With MACE-MPA-0 (machine-learned potential), we obtain for Ru₂Co₃Rh [Pmm2, No. 25] an E_f of 0.1 eV atom⁻¹.
With LDA, we obtain for double perovskite Ba₂YNbO₆ (under biaxial strain of +2.4% in the (001) plane) a strain energy per atom of 16.79 meV per atom and a direction-averaged in-plane stress σip (positive for tension) of 7.670 GPa.